Calculated properties

When an O atom (neighbours Zn at 1.90 Å (which has 4 O), In at 2.10 Å (5 O), In at 2.15 Å (6 O)) in non-crystalline In-Zn oxide of metal composition In:Zn = 2:1 (quenched, defect-free, sample ID 2, 1 eV broadening applied, energy calibrant: measured ZnO peak) is calculated with r2SCAN with a full core hole (remark: not checked against measurements; a learned potential made the glass), the peak absorption cross section at the oxygen K edge (1st peak out of 2) is 1.03 Mb and the peak absorption cross section at the oxygen K edge (2nd peak out of 2) is 0.76 Mb. When an O atom (neighbours Ga at 1.81 Å (which has 4 O), Ga at 1.92 Å (6 O), Ga at 1.94 Å (5 O)) in amorphous In-Ga-Zn oxide (In:Ga:Zn = 1:4:1) (defect-free, quenched sample 4, 1 eV broadening, energy scale calibrated to ZnO's measured peak) is calculated with r2SCAN with half a core hole (remark: not checked against measurements; a learned potential made the glass), the peak absorption cross section at the oxygen K edge (1st peak out of 3) is 1.49 Mb, the peak absorption cross section at the oxygen K edge (2nd peak out of 3) is 0.88 Mb and the O K-edge absorption cross section at the 3rd of 3 peaks is 0.85 Mb. We ran r2SCAN with half a core hole on an O atom (neighbours Ga at 1.84 Å (which has 4 O), Zn at 2.00 Å (4 O), In at 2.14 Å (6 O), In at 2.36 Å (6 O)) in amorphous phase of In-Ga-Zn-O with 2:1:3 cation stoichiometry (quenched, defect-free, sample ID 5, 1 eV broadening applied, energy calibrant: measured ZnO peak) (remark: not checked against measurements; a learned potential made the glass) and found that its peak absorption cross section at the oxygen K edge (1st peak out of 3) is 1.03 Mb, its peak absorption cross section at the oxygen K edge (2nd peak out of 3) is 0.94 Mb and its O K-edge absorption cross section at the 3rd of 3 peaks is 0.87 Mb. We ran LAK with a full core hole on r2SCAN geometries on an O atom (neighbours Ga at 1.87 Å (which has 4 O), Ga at 1.87 Å (4 O), Zn at 1.92 Å (4 O); 3.9 Å from the defect) at an O vacancy (charge 0; the missing O was bonded to 3 Ga; nearest metals Ga at 1.4 Å, Ga at 2.2 Å, Ga at 2.8 Å, Zn at 3.3 Å and Ga at 3.3 Å) in non-crystalline Ga-Zn oxide of metal composition Ga:Zn = 2:1 (broadening width 1 eV, energies corrected to reproduce the experimental peak in ZnO) (remark: not checked against measurements; a learned potential made the glass) and found that its peak absorption cross section at the oxygen K edge (1st peak out of 4) is 1.18 Mb, its peak absorption cross section at the oxygen K edge (2nd peak out of 4) is 0.96 Mb, its O K-edge absorption cross section at the 3rd of 4 peaks is 0.75 Mb and its O K-edge absorption cross section at the 4th of 4 peaks is 0.64 Mb. We ran LAK with a full core hole on r2SCAN geometries on an O atom (neighbours Ga at 1.85 Å (which has 4 O), Ga at 1.89 Å (4 O), In at 2.13 Å (5 O); 2.38 Å from the defect) at an O vacancy (charge +2; the missing O was bonded to 1 In and 2 Ga; nearest metals Ga at 1.9 Å, In at 2.2 Å, Ga at 2.3 Å, Ga at 3.2 Å and Ga at 3.3 Å) in non-crystalline In-Ga oxide of metal composition In:Ga = 1:5 (broadening width 1 eV, energies corrected to reproduce the experimental peak in ZnO) (remark: not checked against measurements; a learned potential made the glass) and found that its peak absorption cross section at the oxygen K edge (1st peak out of 2) is 1.12 Mb and its peak absorption cross section at the oxygen K edge (2nd peak out of 2) is 0.85 Mb. We ran r2SCAN with half a core hole on an O atom (neighbours Zn at 1.90 Å (which has 3 O), Zn at 1.92 Å (4 O), Zn at 2.01 Å (4 O), Zn at 2.04 Å (4 O); 2.4 Å from the defect) at an O vacancy (charge +2; the missing O was bonded to 4 Zn; nearest metals Zn at 1.9 Å, Zn at 2.3 Å, Zn at 2.3 Å, Zn at 2.6 Å and Zn at 3.1 Å) in non-crystalline In-Zn oxide of metal composition In:Zn = 1:5 (broadening width 1 eV, energies corrected to reproduce the experimental peak in ZnO) (remark: not checked against measurements; a learned potential made the glass) and found that its peak absorption cross section at the oxygen K edge (1st peak out of 3) is 1.04 Mb, its peak absorption cross section at the oxygen K edge (2nd peak out of 3) is 0.88 Mb and its O K-edge absorption cross section at the 3rd of 3 peaks is 0.74 Mb. We ran LAK with a full core hole on r2SCAN geometries on an O atom (neighbours Ga at 1.81 Å (which has 4 O), Ga at 1.82 Å (4 O)) in amorphous phase of In-Ga-Zn-O with 1:3:2 cation stoichiometry (quenched, defect-free, sample ID 5, 1 eV broadening applied, energy calibrant: measured ZnO peak) (remark: not checked against measurements; a learned potential made the glass) and found that its peak absorption cross section at the oxygen K edge (1st peak out of 3) is 0.95 Mb, its peak absorption cross section at the oxygen K edge (2nd peak out of 3) is 0.40 Mb and its O K-edge absorption cross section at the 3rd of 3 peaks is 0.38 Mb. When an O atom (neighbours Zn at 1.94 Å (which has 3 O), Ga at 1.94 Å (4 O), Ga at 1.97 Å (4 O), Zn at 2.37 Å (4 O); 2.0 Å from the defect) at an O vacancy (charge +2; the missing O was bonded to 2 Ga and 1 Zn; nearest metals Ga at 1.6 Å, Ga at 2.0 Å, Zn at 2.4 Å, Ga at 3.3 Å and Zn at 3.3 Å) in amorphous In-Ga-Zn oxide (In:Ga:Zn = 1:3:6) (1 eV broadening, energy scale calibrated to ZnO's measured peak) is calculated with r2SCAN with half a core hole (remark: not checked against measurements; a learned potential made the glass; includes a lasting rearrangement of the glass), the peak absorption cross section at the oxygen K edge (1st peak out of 2) is 1.09 Mb and the peak absorption cross section at the oxygen K edge (2nd peak out of 2) is 1.18 Mb. We ran r2SCAN with half a core hole on an O atom (neighbours Zn at 2.02 Å (which has 4 O), In at 2.10 Å (5 O), In at 2.17 Å (5 O), Zn at 2.39 Å (5 O)) in amorphous phase of In-Ga-Zn-O with 3:1:2 cation stoichiometry (quenched, defect-free, sample ID 5, 1 eV broadening applied, energy calibrant: measured ZnO peak) (remark: not checked against measurements; a learned potential made the glass) and found that its peak absorption cross section at the oxygen K edge (1st peak out of 3) is 0.85 Mb, its peak absorption cross section at the oxygen K edge (2nd peak out of 3) is 0.90 Mb and its O K-edge absorption cross section at the 3rd of 3 peaks is 0.53 Mb. When an O atom (neighbours Ga at 1.84 Å (which has 4 O), Zn at 2.02 Å (4 O), In at 2.11 Å (5 O); 3.22 Å from the defect) at an O vacancy (charge +2; the missing O was bonded to 4 Zn; nearest metals Zn at 2.3 Å, Zn at 2.4 Å, Zn at 2.4 Å, Zn at 3.3 Å and Zn at 3.4 Å) in amorphous InGaZnO4 (1 eV broadening, energy scale calibrated to ZnO's measured peak) is calculated with r2SCAN with half a core hole (remark: not checked against measurements; a learned potential made the glass), the peak absorption cross section at the oxygen K edge (1st peak out of 3) is 1.61 Mb, the peak absorption cross section at the oxygen K edge (2nd peak out of 3) is 0.61 Mb and the O K-edge absorption cross section at the 3rd of 3 peaks is 0.66 Mb. We ran LAK with a full core hole on r2SCAN geometries on an O atom (neighbours Ga at 1.86 Å (which has 4 O), In at 2.10 Å (5 O), Zn at 2.12 Å (4 O), In at 2.53 Å (6 O)) in amorphous In-Ga-Zn oxide (In:Ga:Zn = 2:1:1) (defect-free, quenched sample 6, 1 eV broadening, energy scale calibrated to ZnO's measured peak) (remark: not checked against measurements; a learned potential made the glass) and found that its peak absorption cross section at the oxygen K edge (1st peak out of 4) is 0.97 Mb, its peak absorption cross section at the oxygen K edge (2nd peak out of 4) is 0.81 Mb, its O K-edge absorption cross section at the 3rd of 4 peaks is 0.81 Mb and its O K-edge absorption cross section at the 4th of 4 peaks is 0.46 Mb. We ran r2SCAN with a full core hole on an O atom (neighbours Zn at 1.95 Å (which has 4 O), Ga at 1.97 Å (4 O), Zn at 2.00 Å (4 O), Ga at 2.01 Å (4 O); 2.06 Å from the defect) at an O vacancy (charge +2; the missing O was bonded to 1 Ga and 2 Zn; nearest metals Ga at 1.8 Å, Zn at 2.1 Å, Zn at 2.2 Å, Ga at 3.2 Å and Zn at 3.5 Å) in non-crystalline Ga-Zn oxide of metal composition Ga:Zn = 1:1 (broadening width 1 eV, energies corrected to reproduce the experimental peak in ZnO) (remark: not checked against measurements; a learned potential made the glass) and found that its peak absorption cross section at the oxygen K edge (1st peak out of 2) is 1.58 Mb and its peak absorption cross section at the oxygen K edge (2nd peak out of 2) is 1.25 Mb.